First-principles data

bare Ru(0001), C atom (in C14H17Ru; bonded to H, 2 C and Ru, and to Ru of the surface; one of 2 alike) of the adsorbed product of the step Ru(EtCp)2 → C14H17Ru* + H* (Ru(EtCp)2 dissociates at a C-H bond of an ethyl's CH3), coverage 0.99 per nm² / RPBE ΔSCF on r2SCAN+rVV10 geometries (remark: not checked against measurements; the product may have lower forms) / core-level C 1s binding-energy shift (relative to C bonded to H, 2 C and Ru in gaseous Ru(EtCp)2, the lower in binding energy of 2 such, after adding the adsorbate-free surface's work function) 0.25 eV
α-cristobalite SiO2(101) with 4.9 single silanols per nm², C atom (in C12H14O3Y; bonded to H, O and 2 C) of the adsorbed product of the step O-Y(MeCp)2* + O3 → O-Y(MeCp)(MeCpO3)* (earlier: Y(MeCp)3 binds at O-H and loses MeCp as MeCpH), coverage 0.61 per nm² / PBEsol ΔSCF on r2SCAN+rVV10 geometries (remark: not checked against measurements; the product may have lower forms) / core-level C 1s binding-energy shift (relative to C bonded to H, 2 C and Y in gaseous Y(MeCp)3, C-C 1.41 Å, C-Y 2.72 Å) 2.24 eV